First-principles data

According to r2SCAN, a neutral O interstitial in Ba2CuWO6 [I4/mmm] (30-atom cell, from the pure elements) has a defect formation enthalpy ΔH<sub>f</sub> of 2.16 eV.
At the r2SCAN+SOC level, Zn<sub>3</sub>AgRh<sub>2</sub> [No. 123] shows a density of electronic states g(E) within roughly 0.4 eV on either side of the Fermi level of 0.278 states/eV per atom.
At the PBEsol level, Be3ZnTeS3 [R3m] shows a longitudinal sound speed in the polycrystalline material of 6.138 km s⁻¹, a transverse elastic wave velocity in the polycrystal of 3.536 km s⁻¹ and a Θ<sub>D</sub> (elastic) of 452.3 K.
At the HSE06 level, a neutral Si vacancy (site 1 of 3) in Sn4Ge3Si3 [Cm] (30-atom cell, from the pure elements) (remark: doubtful: it includes the strain energy of another functional's geometry) shows a defect formation enthalpy ΔH<sub>f</sub> of 2.76 eV.
At the r2SCAN+SOC level, RuMg<sub>3</sub> [No. 139] (remark: doubtful: it includes the strain energy of another functional's geometry) shows an enthalpy of formation of 0.04 eV atom⁻¹.
At the rVV10 level, a 2D sheet of Mo<sub>3</sub>W<sub>2</sub>S<sub>2</sub>Se<sub>8</sub> [No. 8] (1 monolayer) shows an enthalpy of formation of -0.53 eV atom⁻¹.
According to PET-MAD-S 1.6 (machine-learned potential), the (010) surface of Ge3SSeTe [Cm] (9.9 Å film) has a surface energy per unit area of 0.37 J/m^2.
At the r2SCAN level, As substituting for S (next to 2 Hg and 2 Zn) in Cd2Hg2ZnS5 [I-4m2] (20% As) shows a lattice constant a of 4.023 Å, a c-axis length of 30.63 Å, a mean dopant–neighbour distance over the 4 closest atoms of 2.544 Å and a per-atom volume change ΔV/V<sub>0</sub> of 1.793 %.
At the rev-vdW-DF2 level, BaSbSe<sub>2</sub>F [No. 14] shows a computed width of the largest electronic gap close to E<sub>F</sub> of 1.242 eV and a computed highest occupied to lowest unoccupied eigenvalue gap of 1.242 eV.
According to PBEsol, P<sub>N</sub> (5-fold site) in Sr<sub>3</sub>Li<sub>4</sub>Ge<sub>2</sub>N<sub>6</sub> [No. 12] (site fraction 1/18) has a ΔE<sub>sub</sub> of 0.49 eV.
At the r2SCAN level, Ir2Ni3 [R-3m] shows a lattice constant a of 2.633 Å, a c-axis length of 31.05 Å, a density of 14.98 g/cc, a mean distance to the closest neighbouring atom of 2.543 Å and a shortest interatomic distance of 2.468 Å.
According to LDA, SnPbSSe [No. 11] (remark: doubtful: it includes the strain energy of another functional's geometry) has an enthalpy of formation of -0.46 eV atom⁻¹.